Calculated properties

Compound; Symmetry; Case; Method; Work function [eV]
MgTi4N5; Immm; (001) surface, 14.9 Å film; HISS; 3.16